Computed values

amorphous InGaZnO₄ (a-InGaZnO₄), O atom (bonded to 3 In and 1 Zn; 3.52 Å from the defect) at interstitial H (charge -1; as a hydroxyl; nearest metals Zn at 2.6 Å, Zn at 2.7 Å, In at 2.7 Å, Ga at 3.1 Å and Ga at 3.3 Å) by LAK on r2SCAN geometries (remark: such values missed their lab check; a learned potential made the glass; metals trap two of the electrons, and in HSE06 such forms are almost never as stable as charge +1; includes a lasting rearrangement of the glass) -> NQCC C_Q for ¹⁷O 1.84 MHz
amorphous In-Ga-Zn oxide (In:Ga:Zn = 4:1:1), O atom (bonded to 3 In and 1 Zn; 2.88 Å from the defect) at an O vacancy (charge +2; the missing O was bonded to 2 In and 1 Ga; nearest metals In at 2.1 Å, In at 2.2 Å, Ga at 2.2 Å, In at 3.2 Å and In at 3.9 Å) by LAK on r2SCAN geometries (remark: such values missed their lab check; a learned potential made the glass) -> NQCC C_Q for ¹⁷O 3.16 MHz